Relaxed structures from a DFT study of (CH3)2NNH2 adsorbed on Ru(0001) precovered with 2.9 PF3 per nm²

They can include metastable forms and reference structures, such as a clean host or a free molecule. Learned potentials proposed many of the starting structures, and made any amorphous part.

A slab (C2F9H8N2P3Ru64), relaxed in rev-vdW-DF2 with the first 32 atoms held:
88
Lattice="10.8425 0 0 -5.4212 9.3898 0 0 0 22.5" pbc="T T F"
Ru 0 1.565 6
Ru 2.711 1.565 6
Ru 5.421 1.565 6
Ru 8.132 1.565 6
Ru -1.355 3.912 6
Ru 1.355 3.912 6
Ru 4.066 3.912 6
Ru 6.777 3.912 6
Ru -2.711 6.26 6
Ru 0 6.26 6
Ru 2.711 6.26 6
Ru 5.421 6.26 6
Ru -4.066 8.607 6
Ru -1.355 8.607 6
Ru 1.355 8.607 6
Ru 4.066 8.607 6
Ru 1.355 0.783 8.138
Ru 4.066 0.783 8.138
Ru 6.777 0.783 8.138
Ru 9.487 0.783 8.138
Ru 0 3.13 8.138
Ru 2.711 3.13 8.138
Ru 5.421 3.13 8.138
Ru 8.132 3.13 8.138
Ru -1.355 5.477 8.138
Ru 1.355 5.477 8.138
Ru 4.066 5.477 8.138
Ru 6.777 5.477 8.138
Ru -2.711 7.825 8.138
Ru 0 7.825 8.138
Ru 2.711 7.825 8.138
Ru 5.421 7.825 8.138
Ru 0.012 1.557 10.27
Ru 2.708 1.562 10.267
Ru 5.432 1.562 10.26
Ru 8.13 1.567 10.264
Ru -1.348 3.901 10.257
Ru 1.359 3.903 10.268
Ru 4.064 3.901 10.254
Ru 6.788 3.909 10.29
Ru -2.709 6.252 10.28
Ru -0.001 6.263 10.258
Ru 2.725 6.265 10.257
Ru 5.426 6.252 10.272
Ru -4.06 8.612 10.258
Ru -1.349 8.597 10.259
Ru 1.367 8.598 10.253
Ru 4.071 8.601 10.282
Ru 1.354 0.796 12.326
Ru 6.77 0.776 12.319
Ru 0.006 3.131 12.326
Ru 2.707 3.12 12.323
Ru 5.424 3.121 12.313
Ru 8.138 3.145 12.331
Ru 4.04 5.442 12.299
Ru -1.357 5.465 12.317
Ru -2.676 7.828 12.298
Ru 0.007 7.825 12.32
Ru 2.694 7.829 12.323
Ru 6.769 5.48 12.384
Ru 5.447 7.786 12.379
Ru 4.063 0.779 12.454
Ru 9.471 0.801 12.462
Ru 1.355 5.487 12.454
N 5.764 7.274 14.496
P 3.968 0.704 14.631
P 9.306 1.121 14.617
P 1.437 5.533 14.633
N 6.46 5.965 14.59
H 4.625 4.912 14.766
H -2.483 6.871 14.865
H 4.877 7.222 15.016
H -4.498 7.991 14.954
F 7.901 1.334 15.345
F -0.796 2.333 15.348
H 6.071 4.032 15.312
C 5.58 5.014 15.306
F 2.608 0.266 15.383
H -2.605 5.171 15.375
C -3.13 6.135 15.365
F 2.425 6.55 15.396
F 4.223 1.995 15.531
F 1.879 4.252 15.471
F 0.155 5.874 15.519
F -0.514 9.118 15.47
F 9.825 0.003 15.656
H 5.399 5.357 16.34
H -3.356 6.457 16.397

A slab (C2F9H8N2P3Ru64), relaxed in rev-vdW-DF2 with the first 32 atoms held:
88
Lattice="10.8425 0 0 -5.4212 9.3898 0 0 0 22.5" pbc="T T F"
Ru 0 1.565 6
Ru 2.711 1.565 6
Ru 5.421 1.565 6
Ru 8.132 1.565 6
Ru -1.355 3.912 6
Ru 1.355 3.912 6
Ru 4.066 3.912 6
Ru 6.777 3.912 6
Ru -2.711 6.26 6
Ru 0 6.26 6
Ru 2.711 6.26 6
Ru 5.421 6.26 6
Ru -4.066 8.607 6
Ru -1.355 8.607 6
Ru 1.355 8.607 6
Ru 4.066 8.607 6
Ru 1.355 0.783 8.138
Ru 4.066 0.783 8.138
Ru 6.777 0.783 8.138
Ru 9.487 0.783 8.138
Ru 0 3.13 8.138
Ru 2.711 3.13 8.138
Ru 5.421 3.13 8.138
Ru 8.132 3.13 8.138
Ru -1.355 5.477 8.138
Ru 1.355 5.477 8.138
Ru 4.066 5.477 8.138
Ru 6.777 5.477 8.138
Ru -2.711 7.825 8.138
Ru 0 7.825 8.138
Ru 2.711 7.825 8.138
Ru 5.421 7.825 8.138
Ru 8.138 1.547 10.249
Ru -2.71 6.236 10.245
Ru 2.709 1.549 10.274
Ru 0.004 1.565 10.276
Ru 5.432 1.561 10.27
Ru -1.341 3.91 10.259
Ru 1.366 3.903 10.285
Ru 4.069 3.904 10.273
Ru 6.777 3.915 10.255
Ru 2.72 6.246 10.268
Ru 0.005 6.264 10.272
Ru 5.424 6.267 10.275
Ru -4.068 8.604 10.265
Ru -1.347 8.605 10.259
Ru 1.354 8.601 10.268
Ru 4.077 8.602 10.271
Ru 1.325 0.775 12.325
Ru 4.088 0.774 12.313
Ru 6.755 0.785 12.323
Ru 9.515 0.788 12.326
Ru 0.003 3.117 12.317
Ru 5.456 3.097 12.288
Ru -1.329 5.48 12.319
Ru 1.311 5.483 12.311
Ru 6.771 5.47 12.311
Ru -0.005 7.827 12.322
Ru 5.423 7.838 12.328
Ru 2.728 3.12 12.394
Ru 4.07 5.427 12.392
Ru -2.715 7.812 12.449
Ru 8.14 3.136 12.463
Ru 2.705 7.833 12.46
N 3.89 4.819 14.495
P 8.229 3.332 14.631
N 3.046 3.594 14.59
P -2.855 7.806 14.627
P 2.627 8.214 14.603
H 1.27 4.752 14.791
H 4.716 2.311 14.861
H 4.825 4.59 14.858
H 3.48 5.545 15.101
H 1.151 3.046 15.302
C 1.796 3.935 15.311
F -1.736 4.479 15.32
F 1.587 9.213 15.283
H 3.148 1.673 15.425
C 3.777 2.568 15.373
F -3.747 6.729 15.401
F 3.908 8.72 15.403
F -3.442 9.07 15.418
F 6.899 3.627 15.493
F -1.56 7.641 15.537
F 8.76 2.164 15.569
F 2.316 7.003 15.642
H 3.986 2.944 16.391
H 2.019 4.235 16.35

A slab (C2F9H8N2P3Ru64), relaxed in rev-vdW-DF2 with the first 32 atoms held:
88
Lattice="10.8425 0 0 -5.4212 9.3898 0 0 0 22.5" pbc="T T F"
Ru 0 1.565 6
Ru 2.711 1.565 6
Ru 5.421 1.565 6
Ru 8.132 1.565 6
Ru -1.355 3.912 6
Ru 1.355 3.912 6
Ru 4.066 3.912 6
Ru 6.777 3.912 6
Ru -2.711 6.26 6
Ru 0 6.26 6
Ru 2.711 6.26 6
Ru 5.421 6.26 6
Ru -4.066 8.607 6
Ru -1.355 8.607 6
Ru 1.355 8.607 6
Ru 4.066 8.607 6
Ru 1.355 0.783 8.138
Ru 4.066 0.783 8.138
Ru 6.777 0.783 8.138
Ru 9.487 0.783 8.138
Ru 0 3.13 8.138
Ru 2.711 3.13 8.138
Ru 5.421 3.13 8.138
Ru 8.132 3.13 8.138
Ru -1.355 5.477 8.138
Ru 1.355 5.477 8.138
Ru 4.066 5.477 8.138
Ru 6.777 5.477 8.138
Ru -2.711 7.825 8.138
Ru 0 7.825 8.138
Ru 2.711 7.825 8.138
Ru 5.421 7.825 8.138
Ru 4.061 8.613 10.246
Ru 0.013 1.559 10.271
Ru 2.713 1.552 10.269
Ru 5.411 1.567 10.25
Ru 8.143 1.567 10.262
Ru -1.345 3.916 10.294
Ru 1.352 3.916 10.252
Ru 4.074 3.914 10.27
Ru 6.785 3.901 10.271
Ru -2.711 6.258 10.261
Ru 0.002 6.252 10.278
Ru 2.719 6.256 10.261
Ru 5.43 6.257 10.263
Ru -4.057 8.607 10.28
Ru -1.349 8.613 10.268
Ru 1.37 8.605 10.26
Ru 1.35 0.796 12.33
Ru 4.061 0.778 12.32
Ru 9.493 0.814 12.321
Ru -0.006 3.108 12.325
Ru 8.141 3.127 12.317
Ru 5.425 3.156 12.32
Ru 6.74 5.443 12.309
Ru 1.37 5.492 12.317
Ru 4.066 5.478 12.323
Ru 0.046 7.839 12.289
Ru 2.688 7.809 12.32
Ru -1.361 5.497 12.387
Ru -2.671 7.813 12.39
Ru 6.771 0.8 12.458
Ru 2.703 3.129 12.456
Ru 5.394 7.835 12.455
N -2.239 7.349 14.496
P 6.641 0.976 14.626
P 2.649 3.006 14.635
N -1.608 6.003 14.585
P 5.033 7.97 14.599
H 7.338 5.052 14.773
H 0.341 6.794 14.861
H -1.573 8.04 14.868
H -3.077 7.355 15.095
F 6.082 2.3 15.327
H -2.093 4.086 15.282
C -2.535 5.09 15.296
F 3.65 7.577 15.287
F 3.135 1.691 15.402
F 1.269 3.135 15.44
H 0.1 5.116 15.419
C -0.355 6.111 15.37
F 5.253 9.329 15.4
F 3.453 4.039 15.539
F 0.312 9.349 15.486
F 7.924 0.856 15.557
F 5.926 7.087 15.634
H -2.685 5.428 16.338
H -0.575 6.477 16.389

A slab (C2F9H8N2P3Ru64), relaxed in rev-vdW-DF2 with the first 32 atoms held:
88
Lattice="10.8425 0 0 -5.4212 9.3898 0 0 0 22.5" pbc="T T F"
Ru 0 1.565 6
Ru 2.711 1.565 6
Ru 5.421 1.565 6
Ru 8.132 1.565 6
Ru -1.355 3.912 6
Ru 1.355 3.912 6
Ru 4.066 3.912 6
Ru 6.777 3.912 6
Ru -2.711 6.26 6
Ru 0 6.26 6
Ru 2.711 6.26 6
Ru 5.421 6.26 6
Ru -4.066 8.607 6
Ru -1.355 8.607 6
Ru 1.355 8.607 6
Ru 4.066 8.607 6
Ru 1.355 0.783 8.138
Ru 4.066 0.783 8.138
Ru 6.777 0.783 8.138
Ru 9.487 0.783 8.138
Ru 0 3.13 8.138
Ru 2.711 3.13 8.138
Ru 5.421 3.13 8.138
Ru 8.132 3.13 8.138
Ru -1.355 5.477 8.138
Ru 1.355 5.477 8.138
Ru 4.066 5.477 8.138
Ru 6.777 5.477 8.138
Ru -2.711 7.825 8.138
Ru 0 7.825 8.138
Ru 2.711 7.825 8.138
Ru 5.421 7.825 8.138
Ru -1.369 3.914 10.247
Ru 5.414 6.265 10.249
Ru 0.005 1.554 10.262
Ru 2.704 1.56 10.275
Ru 5.423 1.561 10.274
Ru 8.143 1.554 10.274
Ru 1.366 3.907 10.259
Ru 4.073 3.913 10.27
Ru 6.789 3.899 10.253
Ru -2.697 6.261 10.258
Ru 0.01 6.25 10.271
Ru 2.714 6.251 10.269
Ru -4.06 8.597 10.276
Ru -1.351 8.61 10.284
Ru 1.354 8.611 10.267
Ru 4.075 8.606 10.272
Ru 1.336 0.753 12.324
Ru 9.504 0.774 12.327
Ru 2.715 3.146 12.315
Ru 8.127 3.122 12.312
Ru 5.414 3.173 12.289
Ru 4.061 5.449 12.322
Ru -1.337 5.494 12.316
Ru 1.358 5.465 12.326
Ru -2.718 7.829 12.319
Ru -0.014 7.772 12.311
Ru 5.44 7.84 12.329
Ru 4.072 0.798 12.388
Ru 6.739 0.805 12.393
Ru -0.009 3.127 12.448
Ru 6.788 5.477 12.458
Ru 2.717 7.812 12.46
N 6.117 0.963 14.493
N 4.637 0.827 14.587
P -0.088 3.02 14.626
P 6.993 5.449 14.626
P 3.013 7.562 14.604
H -0.64 8.1 14.767
H 6.375 1.893 14.851
H 4.33 2.908 14.873
H 6.55 0.253 15.103
F -2.424 5.649 15.324
F 3.337 6.16 15.287
H -2.189 8.823 15.284
C -1.099 8.953 15.294
H 3.01 1.846 15.433
F 0.701 1.874 15.421
C 4.098 1.959 15.38
F -1.469 2.799 15.401
F 4.104 8.408 15.398
F 6.594 4.138 15.476
F 0.427 4.221 15.533
F 6.23 6.475 15.569
F 1.816 7.92 15.647
H -0.728 8.99 16.335
H 4.53 1.951 16.397
